DFT results

formula & case & functional & remark & d_min(Ta–Ta) [Å] & length of the longest tantalum–tantalum bond [Å] & d_min(Ta_surf–Cl_ads) [Å] & longest Ta–Cl bond length to the adsorbate [Å] & bond length between surface Ta and adsorbate Mo [Å] \\
\hline
adsorbate-free Ta(110) & surface Ta atom (bonded to 10 Ta, and to 2 Cl and Mo of the adsorbate; 0.1 Å above the adsorbate-free surface's top heavy atom; one of 2 alike) beside intact adsorbed MoCl5, 0.81 nm⁻² coverage & r2SCAN+rVV10 & at best metastable, as a reacted form is lower & 2.85 & 3.38 & 2.59 & 2.60 & 2.97 \\